First-principles data

* CdPb3SSeTe2 in Fmmm: LDA (remark: doubtful: it includes the strain energy of another functional's geometry) alloy formation enthalpy from the Pmmm parent compounds Pb4SSeTe2 and Cd4SSeTe2 7.556 meV atom⁻¹
* Cd5Pb3S2Se2Te4 in Fmmm: MS2 (remark: doubtful: it includes the strain energy of another functional's geometry) alloy formation enthalpy from the Pmmm parent compounds Pb4SSeTe2 and Cd4SSeTe2 34.93 meV atom⁻¹